PtCs2Ge2 (110) surface (#63) by r²SCAN+rVV10 -> work function φ 1.61 eV